Q: What does r²SCAN give for orthorhombic BaMg3Ga2 (Immm, #71)?
A: The 11 component of the elastic stiffness tensor in Voigt notation is 77.5 GPa, the 12 component of the elastic stiffness tensor in Voigt notation is 21.5 GPa, the 13 component of the elastic stiffness tensor in Voigt notation is 19.3 GPa, the 22 component of the elastic stiffness tensor in Voigt notation is 78.7 GPa, the 23 component of the elastic stiffness tensor in Voigt notation is 13.5 GPa and the 33 component of the elastic stiffness tensor in Voigt notation is 87.7 GPa.

Q: What does r²SCAN give for monoclinic La6FeCu2 (P2_1/c, #14)?
A: The average partial charge on lanthanum by Bader partitioning is 0.76 e, the average partial charge on iron by Bader partitioning is -1.43 e and the average partial charge on copper by Bader partitioning is -1.56 e.

Task: estimate the r2SCAN+rVV10 result for Cs2Ce2TeS3 (P3m1).
Answer: effective valence band density of states (300 K) 1.1e+21 per cm³, splitting between the top valence band and the next same-spin band 0.15 eV and absolute VBM↑–VBM↓ separation 0.97 eV

Q: What does r2SCAN shifted to the HSE06 gap give for elpasolite Cs2NaEuF6?
A: The direct absorption edge (α = 10 μm⁻¹) is 8.44 eV, the α_direct at λ = 589 nm is 0.00 per μm and the photovoltaic efficiency limit of a 0.5 μm film from direct optical transitions is 0.0 %.